Computed values

low-density SiO₂ glass, one triplet O2 molecule, at the minimum-energy site of one simulation cell, centre 3.13 Å from the closest atom of the guest-free glass, closest contact O···O = 3.13 Å by r2SCAN+rVV10 (remark: not checked against measurements; the glass is a bond-switching model; the search can miss sites where the gas takes an electron or reacts) -> ΔE_sol (free gas → dissolved state, negative if exothermic) -0.24 eV, vibrational zero-point contribution to the solution energy E_sol 0.01 eV